{"formula": "PtSmGe", "sg": "Pnma, No. 62", "xc": "r2SCAN", "remark": "4f moments left out", "magnetization M [μB per atom]": 0.00}
{"formula": "(10-10)-oriented δ-Al3Pd2 surface", "xc": "r²SCAN+rVV10", "E_surf [J m-2]": 1.78}
{"formula": "InAsSe", "sg": "Pbam", "case": "temperature: 300", "xc": "r²SCAN+rVV10", "r2SCAN BTE lattice thermal conductivity along c at 300 K [W/mK]": 10.75}
{"formula": "γ-AlBaF5", "xc": "r²SCAN+rVV10", "density [g/cc]": 4.69, "energy above the convex hull of competing phases [meV atom⁻¹]": 10, "cohesive energy [eV atom⁻¹]": 5.59, "expt.": "AlBaF5 (α, orthorhombic, P212121): density 4.53 g/cm³ (powder)"}
{"formula": "cubic Laves phase Al2Gd", "xc": "r2SCAN", "density [g/cc]": 5.73, "energy above the convex hull of competing phases [meV atom⁻¹]": -101, "cohesive energy [eV atom⁻¹]": 4.31, "electronic density of states at the Fermi level N(E_F) [per eV per atom]": 0.34, "expt.": "density 5.689 g/cm³ (X-ray density)"}
{"formula": "PtSc2Ge", "sg": "Fm-3m, No. 225", "xc": "r2SCAN", "V/N [Å³ per atom]": 18.4}
{"formula": "orthorhombic W3In2O12", "xc": "r2SCAN", "magnetization M [μB per atom]": 0.00}
{"formula": "GaAl4Sb5", "sg": "Imm2", "xc": "r²SCAN+rVV10", "density [g/cc]": 4.50, "energy above the convex hull of competing phases [meV atom⁻¹]": 1, "cohesive energy [eV atom⁻¹]": 3.43}
{"formula": "Y3LiTe4", "sg": "I4/mmm, No. 139", "xc": "r²SCAN+rVV10", "photon-energy span of the optically clear window above the lowest-lying plasmon mode [eV]": 0.00, "hyperbolic bandwidth [eV]": 0.21, "C*": 15, "color coordinate L*": 46, "a* (+ red, − green)": -4, "colour coordinate b*": -14}
{"formula": "HoNaSe2", "sg": "R-3m, No. 166", "xc": "r2SCAN", "incompressibility [GPa]": 43}
{"formula": "CaIrSn", "sg": "Pnma", "xc": "r²SCAN with the coupling to phonons", "r2SCAN Sommerfeld coefficient [mJ/(mol K²)]": 5.19}
{"formula": "BiSbTe3", "sg": "P2_1/m, No. 11", "xc": "r²SCAN+rVV10", "magnetization M [μB per atom]": 0.00}
{"formula": "ordered Cd0.2Zn0.8S", "sg": "R3m, No. 160", "xc": "r²SCAN's bands fitted to HSE06's (with spin-orbit coupling)", "bandgap of the input band structure (HSE06 with spin-orbit coupling, negative if the bands overlap) [eV]": 2.73}
{"formula": "GaCo5Mn4", "sg": "R-3m, No. 166", "case": "wavelength: 300, thickness: 10", "xc": "r²SCAN, from the optical spectrum", "ħω_p (Drude) [eV]": 2.34}
{"formula": "ZrPbO3", "sg": "Amm2, No. 38", "xc": "DD-RSH-CAM with spin-orbit coupling", "offset of the lowest direct gap above the band gap calculated with DD-RSH-CAM [eV]": 0.35}
{"formula": "IrTe6I3", "sg": "R-3c, No. 167", "case": "temperature: 600, bands: hse06, carriers: holes, doping: 19", "xc": "AMSET without the carriers' screening of phonons (r²SCAN's bands fitted to HSE06's, with spin-orbit coupling)", "ratio of POP to total scattering rate for holes in the pristine crystal at T = 600 K [%]": 89, "inverse hole lifetime due to polar phonons in the impurity-free crystal at 600 K [per ps]": 167.8, "hole conductivity σ_p from AMSET (10¹⁹ holes/cm³, 600 K) [S/cm]": 17, "S (AMSET, p = 10¹⁹ cm⁻³, T = 600 K) [μV/K]": 451}